DFT results

- Mg₅Zn₂O₇ [C2/m, no. 12]: DFT (r2SCAN) min. optical phonon freq. at Γ (imag. as negative) 163.9 cm⁻¹, ε∞ (isotropic average) 3.433, zero-frequency electronic refractive index (directional average) 1.853
- TaSiCSn [P3m1]: PET-MAD-S 1.6 (machine-learned potential) min. optical phonon freq. at Γ (imag. as negative) -37.56 cm⁻¹